- monoclinic HfO2 in P21/c, F on O's site next to In on Hf's site, charge +1, spin 1/2, on the O site with 3 Hf at a mean 2.08 Å, about C1 symmetry, nucleus: O with 2 Hf at 2.14 to 2.26 Å and 1 In at 2.20 Å, with the most spin: PBEsol on HSE06 geometries isotropic hyperfine parameter a for ¹⁷O -18.8 MHz, A_dip(¹⁷O) (A∥ = A_iso + 2A_dip) -71.3 MHz, ¹⁷O quadrupolar coupling constant CQ -6.79 MHz, spin-up minus spin-down electron count in the atom's Voronoi cell 0.491 electrons
- monoclinic ZrO2, Mn_Zr, charge +2, spin 1/2, about C1 symmetry, nucleus: O with 1 Mn at 2.00 Å and 3 Zr at 2.21 to 2.64 Å, 2.0 Å from the atom with the most spin: r2SCAN on HSE06 geometries (remark: the ground state is unsure; may be spin-contaminated; in a test radical the isotropic part was over 25% off the all-electron value) isotropic hyperfine parameter a for ¹⁷O 13.1 MHz, A_dip(¹⁷O) (A∥ = A_iso + 2A_dip) -11.7 MHz
- sapphire (aluminum(III) oxide), Bi-on-Al substitution, charge +1, spin 1/2, about C3 symmetry, nucleus: O with 4 Al at 1.83 to 2.00 Å, 4.2 Å from the atom with the most spin, mean of 3 alike: HSE06 isotropic hyperfine parameter a for ¹⁷O -5.55 MHz, A_dip(¹⁷O) (A∥ = A_iso + 2A_dip) -1.98 MHz, spin-up minus spin-down electron count in the atom's Voronoi cell 0.011 electrons, spin-up minus spin-down s occupation in the atom's PAW sphere 0.001 electrons, p-projected spin magnetization within the atom's PAW sphere 0.009 electrons